Computed values

At the G0W0@ωB97X-D3(BJ)//ωB97X-D3(BJ) level, gaseous Se(NH2)(OtBu) (name: amido(tert-butoxo)selenium) shows an electron binding energy of occupied level 7, numbered downward from the highest with degenerate levels taken together of 13.2 eV, an electron binding energy of occupied level 8, numbered downward from the highest with degenerate levels taken together of 13.8 eV, an electron binding energy of occupied level 9, numbered downward from the highest with degenerate levels taken together of 14.3 eV, an electron binding energy of occupied level 10, numbered downward from the highest with degenerate levels taken together of 14.6 eV, an electron binding energy of occupied level 11, numbered downward from the highest with degenerate levels taken together of 15.6 eV and an electron binding energy of occupied level 12, numbered downward from the highest with degenerate levels taken together of 16.1 eV. According to LDA, HfSSe (S/Hf/Se, bottom to top) atop monolayer SnS2, AbC AcB stacking (atomic planes listed from the bottom, A/B/C for anions, layers strained to share one in-plane unit cell) (remark: not checked against measurements) has an interlayer separation measured between the facing planes of atoms of 2.915 angstrom, a dipole potential step (upper vacuum relative to lower vacuum) of 29.0 mV, an interlayer shear mode frequency in the rigid-layer approximation of 13.0 cm⁻¹ and an interlayer breathing mode of rigid layers of 31.0 cm⁻¹. At the transition-state theory on ωB97M-V//r2SCAN+rVV10 level, the reaction O-SiHCl2* + H2O → O-SiHCl(OH)* + HCl (co-reactant's ligand exchange; following O-H* + SiHCl3 → O-SiHCl2* + HCl; the grafted Si is bonded to one O of the surface) on α-cristobalite SiO2(101) surface with a single-silanol density of 4.9 nm⁻² (lateral cell area of 1.63 nm²) (remark: r2SCAN+rVV10 missed its lab check on barriers) shows a log10[k(300 °C)/s⁻¹], starting from the adsorbed state of 8.6 and a log10[k(400 °C)/s⁻¹], starting from the adsorbed state of 9.1. According to rev-vdW-DF2//r2SCAN+rVV10, the reaction Zn* + 2 F* + 2 Si(CH3)3(OCH3)(g) → Zn(OCH3)2(g) + 2 SiF(CH3)3(g) at the added Zn atom (originally bonded to 5 F) on ZnF2(110) with one added ZnF2 unit (1.65 nm² cell) (remark: r2SCAN+rVV10 missed its lab check on which materials etch) has a ΔE_rxn per atom removed (overall reaction) of 1.49 eV. At the r2SCAN level, Pca2₁ HfO2 with 3.12% Y on cation sites and 1.56% H on anion sites (0 GPa, one Hf31YO63H quasirandom supercell, spatially uniform +P to −P switching, tetragonal pathway) (remark: not checked against measurements) shows a ferroelectric switching energy barrier of 79.7 meV per formula unit, an energy of the switched state relative to the initial state, with the dopant sites unchanged of 6.8 meV per formula unit and a spontaneous polarization Ps (half the switched charge along c) of 50.2 μC/cm². At the DD-RSH-CAM level, an Ar interstitial defect in yttrium aluminum garnet (Y3Al5O12) (remark: the guest may have taken a host atom's site; this charge state isn't settled) shows a closest argon–aluminum distance, charge state +3 of 2.54 angstrom and a closest argon–aluminum distance, charge state +2 of 2.52 angstrom. According to HSE06 on r2SCAN+rVV10 geometries, monoclinic (P21/c) HfO2 with Y on 3.12% of the cation sites and P on 3.12% of the cation sites (stress-free, one quasi-random Hf30YPO64 cell) (remark: not checked against measurements) has a computed bandgap (counting any defect levels) of 5.80 eV. According to optB86b-vdW on r2SCAN geometries, vacancy-mediated migration of Ag in RhAl (No. 221) (substitutional on the Al site, paired with V_Al) (remark: not checked against measurements) has an impurity–vacancy binding energy (positive if attractive) of -0.13 eV. At the LAK on r2SCAN geometries level, a Zn atom (bonded to 4 O at 1.92 to 2.11 Å) in In-Ga-Zn oxide (amorphous, 1:3:2 metal atomic ratio) (defect-free, melt-quenched sample 6) (remark: such values missed their lab check; a learned potential made the glass) shows a ⁶⁷Zn quadrupole coupling constant (C_Q) of 19.8 MHz. According to harmonic transition-state theory on optB88-vdW//rev-vdW-DF2, dissociation of adsorbed CH2CH(CH2)NH2 into CH2CH(CH2)NH* and H* on Al-terminated NiAl(100) (remark: the same calculation in rev-vdW-DF2 missed its lab check on barriers) has a lg(k_fwd/s⁻¹) at 200 °C of 2.4, a lg(k_fwd/s⁻¹) at 300 °C of 4.3, a lg(k_fwd/s⁻¹) at 400 °C of 5.6 and a log10 of the reverse rate constant in s⁻¹ at 300 °C, per site at unit coverages of -5.3. At the HSE06 ΔSCF level, a C atom (bonded to 1 H at 1.10 Å and 3 Si at 1.86 to 1.87 Å; bonded to the added H; 1.0 Å into the 4H-SiC from the interface at the Si face (0001) of 4H-SiC) at a Si vacancy with added 2 H (charge 0; 3.0 Å into the 4H-SiC from the interface at the Si face (0001) of 4H-SiC) in a stack of SiO2/4H-SiC structure with polar interfaces (remark: atoms' shifts narrowly missed their lab check; one small model of the interface) shows an EB(C 1s, with defect) − EB(C 1s, same atom without defect) of 0.07 eV. According to r2SCAN, an extra He atom in amorphous Ta36Si14N50 (in one cell, at the highest saddle of the easiest endless path, with nearby atoms Si 1.85, N 1.93, N 2.03, Si 2.11, Ta 2.63, Ta 2.69 Å away) (remark: a learned potential made the glass) has an imaginary frequency of He with host atoms frozen, lowest of three modes of 206 cm⁻¹, a frozen-host He vibrational frequency ν2 (second of three in ascending order) of 706 cm⁻¹ and a highest of the three He vibrational frequencies with host atoms fixed of 936 cm⁻¹.